DFT results

r2SCAN ΔSCF on r2SCAN+rVV10 geometries predicts that a C atom (in CH3; bonded to 3 H, and to 2 Ir of the surface) of reacted BMe3 (split into C2H6B (on Ir) and CH3 (on Ir)) on bare Ir(111) (coverage 0.98 per nm²) (remark: not checked against measurements; other products may be lower) has a core-level C 1s binding-energy shift (relative to C bonded to 3 H and B in gaseous BMe3, after adding the adsorbate-free surface's work function) of -0.34 eV, an initial-state part of the C 1s shift (relative to C bonded to 3 H and B in gaseous BMe3, after adding the adsorbate-free surface's work function) of 3.32 eV and a final-state (screening) part of the C 1s shift (relative to C bonded to 3 H and B in gaseous BMe3, after adding the adsorbate-free surface's work function) of -3.66 eV. RPBE ΔSCF on r2SCAN+rVV10 geometries gives a C atom (bonded to H and 2 C, and to Rh of the surface; C-C 1.44 to 1.46 Å, C-surface Rh 2.20 Å) of intact adsorbed Ru(EtCp)2 on bare Rh(111) (coverage 1.01 per nm²) (remark: not checked against measurements; partly dissociated, with a bond stretched by over 18%) a C 1s core-level shift (CLS), vacuum-aligned by adding the adsorbate-free surface's work function, referenced to C bonded to H, 2 C and Ru in an isolated Ru(EtCp)2 molecule (heavy-neighbour distances 1.43, 1.43 and 2.18 Å) of -0.80 eV. PBEsol ΔSCF on r2SCAN+rVV10 geometries predicts that a C atom (bonded to H, O and 2 C; one of 3 alike) of intact adsorbed Al(OiPr)3 on α-cristobalite SiO2(101) with 4.9 single silanols per nm² (coverage 0.61 per nm²) (remark: not checked against measurements) has a core-level C 1s binding-energy shift (relative to C bonded to H, O and 2 C in gaseous Al(OiPr)3) of -0.40 eV. r2SCAN ΔSCF on r2SCAN+rVV10 geometries gives a C atom (in C4CrO4; bonded to O and Cr; one of 2 alike) of reacted Cr(CO)6 (split into C4CrO4 (on Ru) and 2 × CO (on Ru)) on bare (0001)-oriented ruthenium surface (surface concentration Γ = 0.99 nm⁻²) (remark: not checked against measurements; other products may be lower) a binding-energy shift ΔE<sub>b</sub> of the C 1s photoemission peak after adding the work function of the surface without adsorbates, taking C attached to O and Cr in gas-phase Cr(CO)<sub>6</sub> as zero of -3.21 eV, an initial-state part of the C 1s shift (relative to C bonded to O and Cr in gaseous Cr(CO)6, after adding the adsorbate-free surface's work function) of -0.73 eV and a final-state (screening) part of the C 1s shift (relative to C bonded to O and Cr in gaseous Cr(CO)6, after adding the adsorbate-free surface's work function) of -2.48 eV. HSE06 ΔSCF on r2SCAN+rVV10 geometries predicts that a C atom (bonded to 3 H and C) of intact adsorbed butanal on surface-hydroxylated m-HfO<sub>2</sub>(-111) (2.3 OH_t and 2.3 OH_br per nm²) (surface concentration Γ = 0.76 nm⁻²) (remark: not checked against measurements; a bond of the surface opens) has a core-level C 1s binding-energy shift (relative to C bonded to 3 H and C in gaseous butanal) of -1.05 eV. r2SCAN ΔSCF on r2SCAN+rVV10 geometries gives a C atom (bonded to 3 H and S) of intact adsorbed MeSH on bare NiAl(110) (coverage 1.08 per nm²) (remark: not checked against measurements) a core-level C 1s binding-energy shift (relative to C bonded to 3 H and S in gaseous MeSH, after adding the adsorbate-free surface's work function) of -1.51 eV, an initial-state part of the C 1s shift (relative to C bonded to 3 H and S in gaseous MeSH, after adding the adsorbate-free surface's work function) of 1.19 eV and a final-state (screening) part of the C 1s shift (relative to C bonded to 3 H and S in gaseous MeSH, after adding the adsorbate-free surface's work function) of -2.70 eV. r2SCAN ΔSCF on r2SCAN+rVV10 geometries gives a C atom (in C2F3O2; bonded to 2 O and C) of the adsorbed product of the step OH* + CF3COOH → O2CCF3* + H2O on (0001)-oriented wurtzite-phase ZnO, surface-hydroxylated to 5.6 bridging OH groups/nm² (surface concentration Γ = 0.92 nm⁻²) (remark: not checked against measurements; the slab has an unscreened polarization field; the product may have lower forms; less sure, as electrons probably drifted into a level that the hole pulls down) a C 1s core-level shift with respect to C bound to 2 O and another C in gaseous CF<sub>3</sub>COOH of -4.24 eV and a C 1s final-state shift vs. C with 2 O and one C as nearest neighbors in CF<sub>3</sub>COOH vapor of -2.29 eV. PBEsol ΔSCF on r2SCAN+rVV10 geometries gives a C atom (in C2H7GaN; bonded to 3 H and C) of the adsorbed product of the step N-GaEt2* + NH3 → N-GaEt(NH2)* + C2H6 (earlier: GaEt3 binds at N-H and loses Et as C2H6) on NH<sub>2</sub>- and NH-covered beta-phase Si<sub>3</sub>N<sub>4</sub>(0001) (6.0 and 6.0 per nm², respectively) (surface concentration Γ = 0.67 nm⁻²) (remark: not checked against measurements; the product may have lower forms) a C 1s BE shift from TEGa vapor (reference atom: C bonded to 3 H and C) of -1.45 eV. HSE06 ΔSCF gives a C atom (bonded to 4 Si at 1.81 to 1.99 Å; 1.8 Å from the defect's centre; 1.2 Å into the 4H-SiC from the interface at the Si face (0001) of 4H-SiC) at a Si dangling bond (backed by three C) (charge +1; 1.1 Å into the 4H-SiC from the interface at the Si face (0001) of 4H-SiC) in a stack of SiO2 on the polar faces of 4H-SiC (model 2) (remark: atoms' shifts narrowly missed their lab check; one small model of the interface) a C 1s core-level shift (CLS) referenced to the average binding energy inside the 4H-SiC with the defect absent of 1.20 eV. PBEsol ΔSCF on r2SCAN+rVV10 geometries gives a C atom (in C4H10O3P; bonded to 2 H, C and P) of reacted BuPO3H2 (split into C4H10O3P (on Zr) and H (on O)) on hydroxylated (-111) surface of monoclinic ZrO<sub>2</sub> with 4.5 bridging OH groups per nm² (surface concentration Γ = 0.75 nm⁻²) (remark: not checked against measurements; other products may be lower) a core-level C 1s binding-energy shift (relative to C bonded to 2 H, C and P in gaseous BuPO3H2) of -1.04 eV. HSE06 ΔSCF on r2SCAN geometries gives the O<sub>i</sub>-H<sub>i</sub> complex in 4H-silicon carbide (P6<sub>3</sub>mc, No. 186) (4H polytype, charge +1, on the C site with 4 Si at 1.88 to 1.90 Å, atom: C with 1 H at 1.09 Å, 1 O at 1.42 Å and 2 Si at 1.83 to 1.84 Å, 1.1 Å from the defect) (remark: such values missed their lab check; it made C-H's shift too negative) a C 1s XPS chemical shift vs. the equivalent site in the defect-free crystal of 2.39 eV and a C 1s XPS chemical shift vs. the mean of all carbon sites in the defect-free crystal of 2.36 eV. PBEsol ΔSCF on r2SCAN+rVV10 geometries gives a C atom (bonded to H, 2 C and Co, and to 2 Mo of the surface) of intact adsorbed CoCp2 on bare (110)-oriented molybdenum surface (surface concentration Γ = 0.89 nm⁻²) (remark: not checked against measurements; partly dissociated, with a bond stretched by over 18%) a work-function-corrected C 1s binding energy shift vs. C with 4 bonded H neighbours in CH<sub>4</sub> vapour (Φ of the adsorbate-free surface added) of -1.11 eV. PBEsol ΔSCF on r2SCAN+rVV10 geometries predicts that a C atom (in C9H17N2Zr; bonded to H, 2 C and Zr; one of 5 alike) of the adsorbed product of the step O-H* + ZrCp(NMe2)3 → O-Zr(C5H5)(NMe2)2* + HNMe2 on hydroxylated α-Al<sub>2</sub>O<sub>3</sub>(0001) (15.3 bridging OH/nm²) (surface concentration Γ = 0.73 nm⁻²) (remark: not checked against measurements; the product may have lower forms) has a core-level C 1s binding-energy shift (relative to C bonded to H, 2 C and Zr in gaseous ZrCp(NMe2)3) of -1.58 eV. r2SCAN ΔSCF on r2SCAN+rVV10 geometries predicts that a C atom (in C5H9O2; bonded to 3 H and C; one of 2 alike) of reacted acetylacetone (enol) (turned into C5H9O2 (with H from the slab, on Si)) on Si(110) with a full monolayer of H, one bound to each top Si atom (surface concentration Γ = 0.80 nm⁻²) (remark: not checked against measurements; other products may be lower) has a shift in carbon 1s binding energy from that of carbon bonded to 3 H and one C and lying 1.50 Å from its heavy neighbour in gaseous acetylacetone (Hacac) of -1.38 eV, an initial-state part of the C 1s shift (relative to C bonded to 3 H and C in gaseous Hacac, 1.50 Å from its heavy neighbour) of 0.00 eV and a final-state (screening) part of the C 1s shift (relative to C bonded to 3 H and C in gaseous Hacac, 1.50 Å from its heavy neighbour) of -1.38 eV. PBEsol ΔSCF on r2SCAN+rVV10 geometries gives a C atom (bonded to 2 H, N and C; one of 2 alike) of intact adsorbed HNEt2 on pristine NiSi(010) in the Pnma setting with b as the smallest lattice parameter (surface concentration Γ = 0.89 nm⁻²) (remark: not checked against measurements; the thin slab distorts; the surface is metastable, as it has a lower form) a core-level C 1s binding-energy shift (relative to C bonded to 2 H, N and C in gaseous HNEt2, after adding the adsorbate-free surface's work function) of -0.32 eV. PBEsol ΔSCF on r2SCAN+rVV10 geometries gives a C atom (in C2H5Zn; bonded to 3 H and C) of reacted ZnEt2 (split into C2H5Zn (on Co and Si) and C2H5 (on Si)) on bare CoSi2(111), ending in a Si-Co-Si trilayer (coverage 0.91 per nm²) (remark: not checked against measurements; other products may be lower) a C 1s CLS (reference: C bonded to 3 H and C in gas-phase Et2Zn, work function φ of the adsorbate-free surface added) of -1.38 eV. r2SCAN ΔSCF on r2SCAN+rVV10 geometries gives a C atom (bonded to 3 H and Si; one of 2 alike) of intact adsorbed SiMe2(NMe2)2 on clean RuAl(110) surface (surface concentration Γ = 1.00 nm⁻²) (remark: not checked against measurements; the hole is probably overscreened in this small cell) a C 1s core-level shift relative to C bonded to 3 H and Si in gas-phase SiMe2(NMe2)2 after adding the work function of the adsorbate-free surface of -0.30 eV and a final-state (screening) part of the C 1s shift (relative to C bonded to 3 H and Si in gaseous SiMe2(NMe2)2, after adding the adsorbate-free surface's work function) of -2.07 eV. PBEsol ΔSCF on r2SCAN+rVV10 geometries predicts that a C atom (bonded to H, N and C, and to W of the surface; one of 2 alike) of intact adsorbed pyrrole on bare (110)-oriented tungsten surface (surface concentration Γ = 0.88 nm⁻²) (remark: not checked against measurements) has a core-level C 1s binding-energy shift (relative to C bonded to H, N and C in gaseous pyrrole, after adding the adsorbate-free surface's work function) of -0.99 eV.